Computed values

Q: What does r²SCAN give for Mn2CoSi in Pmmm?
A: The nearest-neighbour bond length d(Mn–Co) is 2.48 Å and the nearest-neighbour bond length d(Mn–Si) is 2.48 Å.

Q: What does r²SCAN give for TaHfSc$_{2}$N$_{4}$ in #10?
A: The nearest-neighbour bond length d(Ta–N) is 2.21 Å, the nearest-neighbour bond length d(Hf–N) is 2.22 Å and the nearest-neighbour bond length d(Sc–N) is 2.24 Å.

Task: estimate the r²SCAN result for TiSc$_{5}$P$_{6}$ in #12.
Answer: nearest-neighbour bond length d(Ti–P) 2.56 Å and nearest-neighbour bond length d(Sc–P) 2.63 Å

Task: estimate the r2SCAN+U+rVV10 result for MnAgBrCl$_{6}$ in #5.
Answer: nearest-neighbour bond length d(Mn–Cl) 2.29 Å, nearest-neighbour bond length d(Br–Cl) 2.39 Å and nearest-neighbour bond length d(Ag–Cl) 2.45 Å

Task: estimate the r2SCAN+rVV10 result for In$_{2}$GeSe in #122.
Answer: nearest-neighbour bond length d(In–Ge) 2.59 Å and nearest-neighbour bond length d(In–Se) 2.74 Å

Q: What does r2SCAN+rVV10 give for C2H6O6Sr in P212121?
A: The nearest-neighbour bond length d(H–O) is 0.99 Å, the nearest-neighbour bond length d(H–C) is 1.10 Å, the nearest-neighbour bond length d(C–O) is 1.25 Å and the nearest-neighbour bond length d(Sr–O) is 2.51 Å.

Q: What does r²SCAN give for La2CoAuC in P4/mmm?
A: The nearest-neighbour bond length d(Co–C) is 1.83 Å, the nearest-neighbour bond length d(La–C) is 2.69 Å and the nearest-neighbour bond length d(La–Au) is 3.25 Å.

Task: estimate the r2SCAN+rVV10 result for UCe$_{2}$Se$_{4}$ in #122.
Answer: nearest-neighbour bond length d(U–Se) 3.01 Å and nearest-neighbour bond length d(Ce–Se) 3.02 Å

Task: estimate the r2SCAN+rVV10 result for C12H10Cl3N2Sb in P-1.
Answer: nearest-neighbour bond length d(H–C) 1.08 Å, nearest-neighbour bond length d(N–C) 1.34 Å, smallest carbon–carbon separation d$_{min}$ 1.35 Å, nearest-neighbour bond length d(N–Sb) 2.37 Å, nearest-neighbour bond length d(Sb–Cl) 2.44 Å and nearest-neighbour bond length d(H–Cl) 2.58 Å

Q: What does r²SCAN give for MgZrPd2Ga2 in P-3m1?
A: The nearest-neighbour bond length d(Pd–Ga) is 2.53 Å, the nearest-neighbour bond length d(Mg–Pd) is 2.93 Å and the nearest-neighbour bond length d(Zr–Ga) is 2.95 Å.

Q: What does r2SCAN+rVV10 give for NdBaLiS$_{3}$ in #62?
A: The nearest-neighbour bond length d(Li–S) is 2.39 Å, the nearest-neighbour bond length d(Nd–S) is 2.82 Å and the nearest-neighbour bond length d(Ba–S) is 3.18 Å.

Task: estimate the r2SCAN+rVV10 result for CuYBaSe$_{3}$ in #11.
Answer: nearest-neighbour bond length d(Cu–Se) 2.48 Å, nearest-neighbour bond length d(Y–Se) 2.80 Å and nearest-neighbour bond length d(Ba–Se) 3.25 Å

Q: What does r²SCAN give for Hf$_{3}$SrN$_{4}$ in #194?
A: The nearest-neighbour bond length d(Hf–N) is 2.20 Å and the nearest-neighbour bond length d(Sr–N) is 2.61 Å.

Task: estimate the r²SCAN result for Al$_{5}$Pt$_{3}$Zr$_{2}$ in #36.
Answer: nearest-neighbour bond length d(Pt–Al) 2.50 Å, nearest-neighbour bond length d(Zr–Pt) 2.70 Å and nearest-neighbour bond length d(Zr–Al) 2.93 Å

Task: estimate the r²SCAN result for monoclinic BaCO3 in P21/m.
Answer: nearest-neighbour bond length d(C–O) 1.29 Å and nearest-neighbour bond length d(Ba–O) 2.71 Å

Task: estimate the r2SCAN+U+rVV10 result for C$_{4}$H$_{10}$CoKN$_{2}$O$_{7}$ in #13.
Answer: nearest-neighbour bond length d(O–H) 0.97 Å, nearest-neighbour bond length d(N–H) 1.02 Å, nearest-neighbour bond length d(C–H) 1.09 Å, nearest-neighbour bond length d(C–O) 1.25 Å, nearest-neighbour bond length d(Co–O) 1.91 Å and nearest-neighbour bond length d(K–O) 2.57 Å

Q: What does r2SCAN+U give for FeTi$_{3}$Sn$_{2}$P$_{6}$O$_{24}$ in #1?
A: The nearest-neighbour bond length d(P–O) is 1.50 Å, the nearest-neighbour bond length d(Ti–O) is 1.85 Å, the nearest-neighbour bond length d(Fe–O) is 2.01 Å and the nearest-neighbour bond length d(Sn–O) is 2.17 Å.

Q: What does r²SCAN give for SrS$_{3}$O$_{9}$ in #4?
A: The nearest-neighbour bond length d(S–O) is 1.44 Å and the nearest-neighbour bond length d(Sr–O) is 2.56 Å.

Task: estimate the r²SCAN result for ZrTaSi in I4/mmm.
Answer: smallest tantalum–tantalum separation d$_{min}$ 2.72 Å, nearest-neighbour bond length d(Ta–Si) 2.74 Å and nearest-neighbour bond length d(Zr–Si) 2.80 Å

Q: What does r²SCAN give for GaK$_{5}$O$_{4}$ in #59?
A: The nearest-neighbour bond length d(Ga–O) is 1.90 Å and the nearest-neighbour bond length d(K–O) is 2.62 Å.

Task: estimate the r²SCAN result for GdPb$_{4}$Sb$_{3}$O$_{13}$ in #160.
Answer: nearest-neighbour bond length d(Sb–O) 1.94 Å, nearest-neighbour bond length d(Gd–O) 2.26 Å and nearest-neighbour bond length d(Pb–O) 2.28 Å

Q: What does r2SCAN+U give for WSc$_{3}$O$_{7}$ in #20?
A: The nearest-neighbour bond length d(W–O) is 1.90 Å and the nearest-neighbour bond length d(Sc–O) is 2.07 Å.

Task: estimate the r²SCAN result for PtRuScY in #99.
Answer: nearest-neighbour bond length d(Sc–Ru) 2.79 Å, nearest-neighbour bond length d(Sc–Pt) 2.86 Å and nearest-neighbour bond length d(Y–Ru) 2.94 Å

Task: estimate the r²SCAN result for MgAu4Al3 in I4/mmm.
Answer: nearest-neighbour bond length d(Au–Al) 2.73 Å and nearest-neighbour bond length d(Mg–Au) 2.81 Å